Calculated properties

Within r2SCAN+rVV10, tetragonal Y₄HfRu [P4/mmm] is found to have an average DOS within approximately ±0.2 eV of the Fermi level of 1.050 states/eV per atom.
tetragonal BaMg₂Ag₄ [I4/mmm] was studied in r2SCAN+rVV10 (remark: doubtful), where its average DOS within approximately ±0.2 eV of the Fermi level equals 0.303 states/eV per atom.
orthorhombic LaNi₃Ag₂ [Cmmm] was studied in GGA-PBEsol, where its average DOS within approximately ±0.2 eV of the Fermi level equals 0.636 states/eV per atom, its arithmetic mean of the Voigt and Reuss shear moduli equals 53.87 GPa, its Young's modulus (Voigt–Reuss–Hill average) equals 141.1 GPa, its polarization-averaged intraband plasma energy equals 3.453 eV, its orientation-averaged ρλ product equals 15.12 10⁻¹⁶ Ω m² and its ν_H equals 0.309.
Within HSEsol, Ru3ZnAl4 [Pmmm] is found to have an average DOS within approximately ±0.2 eV of the Fermi level of 0.251 states/eV per atom.
Within BLYP, tetragonal W₈Hg [I4/mmm] (keeping the Ta₈Hg lattice) is found to have an average DOS within approximately ±0.2 eV of the Fermi level of 0.909 states/eV per atom.
Within BEEF-vdW, orthorhombic Ta₅Mo [Cmmm] is found to have an average DOS within approximately ±0.2 eV of the Fermi level of 1.159 states/eV per atom.
cubic VW [Fd-3m] was studied in GGA-PBEsol, where its average DOS within approximately ±0.2 eV of the Fermi level equals 0.876 states/eV per atom, its Fermi-surface average of v_F equals 5.273 10⁵ m/s, its polarization-averaged intraband plasma energy equals 7.394 eV, its orientation-averaged ρλ product equals 5.830 10⁻¹⁶ Ω m² and its structural energy difference relative to the Cmmm form equals -13.13 meV atom⁻¹.
Within GGA-PBEsol, tetragonal TaFeIr₂ [I-4m2] (remark: not the ground state) is found to have an average DOS within approximately ±0.2 eV of the Fermi level of 0.928 states/eV per atom, a Fermi-surface average of v_F of 3.123 10⁵ m/s, a spin polarisation near the Fermi level of -16.78 % and a largest atomic spin magnetic moment of 0.804 μB.